| crystal | case | method | remark | result |
|---|---|---|---|---|
| reduced-density amorphous InGaZnO4 (ρ = 5.53 g cm⁻³) | O atom (bonded to 1 In and 2 Ga; 3.46 Å from the defect) at an O vacancy with one H 2.5 Å away (charge -1; as H on metal; the missing O was bonded to 4 In; the metals nearest to the vacant site are In at 1.9 Å, In at 2.0 Å, In at 2.5 Å, In at 2.7 Å and Ga at 3.6 Å) | HSE06 on r2SCAN geometries | such values missed their lab check; a learned potential made the glass; metals trap two of the electrons, and in HSE06 such forms are almost never as stable as charge +1; includes a lasting rearrangement of the glass | ¹⁷O C_Q 6.08 MHz |
| NH2NH(a) → NH2N(a) + H(a) on the Rh(100) facet | - | rev-vdW-DF2 | this method missed its lab check | forward barrier E_a,fwd, referenced to the adsorbed reactant 1.06 eV |